First-principles data

formula  space group  case  theory  result
HfTiN2  P4/mmm  V substituting for Hf, 1 in 8  DFT (PBEsol)  DOS near E_F (about ±0.4 eV) 0.392 states/eV per atom
D023 HfAl3  -  Mo-for-Hf substitution, 1/10 substitution  DFT (PBEsol)  DOS near E_F (about ±0.4 eV) 0.320 states/eV per atom
rhombohedral Cu2IrOsO6  R-3  -  DFT (PBE)  DOS near E_F (about ±0.4 eV) 0.693 states/eV per atom; formation energy referenced to the R-3c phases of CuOsO3 and CuIrO3 -13.20 meV/atom
monoclinic NiCuAl2  Cm  Fe-for-Cu substitution, with 16.7% iron  r2SCAN meta-GGA  DOS near E_F (about ±0.4 eV) 0.290 states/eV per atom; spin polarisation of the electronic states near the Fermi level -10.80 %; total spin moment m_s of the cell 1.69 Bohr magnetons; max. atomic spin moment m_s 1.814 Bohr magnetons
trigonal Hf3CN2  P-3m1  -  DFT (PBE)  DOS near E_F (about ±0.4 eV) 0.251 states/eV per atom
WAu  Pm-3m  -  DFT-LDA  DOS near E_F (about ±0.4 eV) 1.154 states/eV per atom
tetragonal ZrTiCoSi2  I-4m2  -  r2SCAN+rVV10  DOS near E_F (about ±0.4 eV) 0.589 states/eV per atom; spin polarisation of the electronic states near the Fermi level 37.22 %; max. atomic spin moment m_s 1.189 Bohr magnetons
monoclinic ordered Zr0.5Ti0.5N  Pm  -  DFT (PBEsol)  DOS near E_F (about ±0.4 eV) 0.400 states/eV per atom